B5PAs3Sb [R3m], +1% biaxial strain in the (0001) plane, other dimensions held by MACE-MPA-0 (machine-learned potential) => E(ε) − E(0) 3.097 meV atom⁻¹, mean in-plane normal stress in the tension-positive convention 3.428 GPa